DFT results

Calculations on an In atom (bonded to 5 O; 3.29 Å from the defect) at an O vacancy (charge +2; the missing O was bonded to 2 Ga and 3 Zn; nearest metals Zn at 2.1 Å, Ga at 2.2 Å, Zn at 2.4 Å, Zn at 2.4 Å and Ga at 2.8 Å) in low-density amorphous structure of InGaZnO$_{4}$ at 5.53 grams per cubic centimetre with r2SCAN (remark: not checked against measurements; a learned potential made the glass; includes a lasting rearrangement of the glass; without the cell's charged background, about 0.2 eV higher per unit of positive charge; with the core hole its sign may differ) yield an In 1s binding energy shift in the initial-state approximation, relative to the In mean in the pristine film of 0.24 eV and an In 1s binding energy shift without final-state effects, relative to the same atom in the absence of the defect of 0.03 eV.